With DFT-r2SCAN, we obtain for Zn5Au4Sr2 (Fmmm) an unsigned quadrupole coupling constant (QCC) of Au of 177 MHz and an Au NQR frequency ν_NQR (highest line) of 88.8 MHz.

With DFT-r2SCAN, we obtain for AuLaO2 (R-3m) an unsigned quadrupole coupling constant (QCC) of Au of 581 MHz and an Au NQR frequency ν_NQR (highest line) of 291 MHz.

Calculations on IrPdNiO6 (P-31c) with r2SCAN+U yield an unsigned quadrupole coupling constant (QCC) of Ir of 117 MHz and an Ir NQR frequency ν_NQR (highest line) of 58.5 MHz.

Calculations on IrAuBr4 (C2/c) with r2SCAN+rVV10 yield an unsigned quadrupole coupling constant (QCC) of Ir of 104 MHz and an Ir NQR frequency ν_NQR (highest line) of 52.1 MHz.

With DFT-r2SCAN, we obtain for Y3Co2Au (P4/mmm) an unsigned quadrupole coupling constant (QCC) of Au of 270 MHz and an Au NQR frequency ν_NQR (highest line) of 135 MHz.

With DFT-r2SCAN, we obtain for V2Co2Ir2ZnAl (P-4m2) an unsigned quadrupole coupling constant (QCC) of Ir of 44.3 MHz and an Ir NQR frequency ν_NQR (highest line) of 22.2 MHz.

With DFT-r2SCAN, we obtain for PtIrLaGe2 (P4/nmm) an unsigned quadrupole coupling constant (QCC) of Ir of 41.9 MHz, an Ir NQR frequency ν_NQR (highest line) of 21.0 MHz, a principal component of the electric field gradient at the platinum site of -0.96 ×10²¹ V/m² and an asymmetry parameter of the electric field gradient at Pt of 0.00.

With DFT-r2SCAN, we obtain for PbHgNa2 (Cmcm) an unsigned quadrupole coupling constant (QCC) of Hg of 392 MHz and a Hg NQR frequency ν_NQR (highest line) of 198 MHz.

Calculations on Au2ZnF12 (C2/c) with DFT-r2SCAN yield an unsigned quadrupole coupling constant (QCC) of Au of 38.4 MHz and an Au NQR frequency ν_NQR (highest line) of 19.5 MHz.

Calculations on Bi2Au2Sr (I4/mmm) with r2SCAN+rVV10 yield an unsigned quadrupole coupling constant (QCC) of Au of 332 MHz and an Au NQR frequency ν_NQR (highest line) of 166 MHz.

With r2SCAN+rVV10, we obtain for ordered Mg0.5Hg0.5Te (Pmn2_1) an unsigned quadrupole coupling constant (QCC) of Hg of 15.5 MHz and a Hg NQR frequency ν_NQR (highest line) of 8.27 MHz.

Calculations on InMo4S8 (F-43m) with DFT-r2SCAN yield an unsigned quadrupole coupling constant (QCC) of Mo of 1.43 MHz and a Mo NQR frequency ν_NQR (highest line) of 0.430 MHz.

With DFT-r2SCAN, we obtain for Ir2Mg3Si (Fd-3m) an unsigned quadrupole coupling constant (QCC) of Ir of 341 MHz and an Ir NQR frequency ν_NQR (highest line) of 171 MHz.

Calculations on Zn2Ir2Th (P4/mmm) with DFT-r2SCAN yield an unsigned quadrupole coupling constant (QCC) of Ir of 544 MHz and an Ir NQR frequency ν_NQR (highest line) of 272 MHz.

Calculations on HgCu2F8 (P4/mcc) with DFT-r2SCAN yield an unsigned quadrupole coupling constant (QCC) of Hg of 0.866 MHz and a Hg NQR frequency ν_NQR (highest line) of 0.433 MHz.

Calculations on SrHfZrIr2 (I-4m2) with DFT-r2SCAN yield an unsigned quadrupole coupling constant (QCC) of Hf of 1681 MHz and a Hf NQR frequency ν_NQR (highest line) of 360 MHz.

With DFT-r2SCAN, we obtain for 6H-Ir2CaBa3O9 (C2/c) an unsigned quadrupole coupling constant (QCC) of Ir of 414 MHz and an Ir NQR frequency ν_NQR (highest line) of 207 MHz.

Calculations on CuIrCa (Imma) with DFT-r2SCAN yield an unsigned quadrupole coupling constant (QCC) of Ir of 402 MHz and an Ir NQR frequency ν_NQR (highest line) of 201 MHz.

Calculations on AuBaP (Cmcm) with r2SCAN+rVV10 yield an unsigned quadrupole coupling constant (QCC) of Au of 766 MHz and an Au NQR frequency ν_NQR (highest line) of 385 MHz.

With DFT-r2SCAN, we obtain for AuPt2W (P4/mmm) an unsigned quadrupole coupling constant (QCC) of Au of 149 MHz and an Au NQR frequency ν_NQR (highest line) of 74.5 MHz.

With DFT-r2SCAN, we obtain for ZnSr5Ba2 (Pbam) an unsigned quadrupole coupling constant (QCC) of Zn of 3.91 MHz and a Zn NQR frequency ν_NQR (highest line) of 1.10 MHz.

With r2SCAN+rVV10, we obtain for Cs3RbHg2Cl8 (P-3m1) an unsigned quadrupole coupling constant (QCC) of Hg of 196 MHz and a Hg NQR frequency ν_NQR (highest line) of 98.0 MHz.

Calculations on IrNiMoV (Pmmm) with DFT-r2SCAN yield an unsigned quadrupole coupling constant (QCC) of Mo of 0.954 MHz and a Mo NQR frequency ν_NQR (highest line) of 0.258 MHz.

With DFT-r2SCAN, we obtain for NiAuZn2 (I4/mmm) an unsigned quadrupole coupling constant (QCC) of Au of 149 MHz and an Au NQR frequency ν_NQR (highest line) of 74.3 MHz.

With DFT-r2SCAN, we obtain for Cu2AuAl (P4/mmm) an unsigned quadrupole coupling constant (QCC) of Au of 96.6 MHz and an Au NQR frequency ν_NQR (highest line) of 48.3 MHz.

Calculations on Zn2HgCs2H6 (P-1) with DFT-r2SCAN yield an unsigned quadrupole coupling constant (QCC) of Hg of 49.3 MHz and a Hg NQR frequency ν_NQR (highest line) of 26.6 MHz.

Calculations on Au2Pd3Hf (Cmmm) with DFT-r2SCAN yield an unsigned quadrupole coupling constant (QCC) of Au of 144 MHz and an Au NQR frequency ν_NQR (highest line) of 71.8 MHz.

With DFT-r2SCAN, we obtain for Au2Ag6Pd (C2/m) an unsigned quadrupole coupling constant (QCC) of Au of 40.8 MHz and an Au NQR frequency ν_NQR (highest line) of 20.7 MHz.

With DFT-r2SCAN, we obtain for GaNiLa4 (P2_1/m) an unsigned quadrupole coupling constant (QCC) of Ga of 16.8 MHz and a Ga NQR frequency ν_NQR (highest line) of 8.77 MHz.

With DFT-r2SCAN, we obtain for Au2Ag4Sr (Cmmm) an unsigned quadrupole coupling constant (QCC) of Au of 424 MHz and an Au NQR frequency ν_NQR (highest line) of 212 MHz.

With DFT-r2SCAN, we obtain for AlIrMnTi (I-4m2) an unsigned quadrupole coupling constant (QCC) of Mn of 0.280 MHz, a Mn NQR frequency ν_NQR (highest line) of 0.084 MHz, a principal component of the electric field gradient at the iridium site of -0.91 ×10²¹ V/m², an asymmetry parameter of the electric field gradient at Ir of 0.00, an unsigned quadrupole coupling constant (QCC) of Ir of 17.9 MHz and an Ir NQR frequency ν_NQR (highest line) of 8.97 MHz.

Calculations on AuNb2Ti5 (I4/mmm) with DFT-r2SCAN yield an unsigned quadrupole coupling constant (QCC) of Au of 2.59 MHz and an Au NQR frequency ν_NQR (highest line) of 1.30 MHz.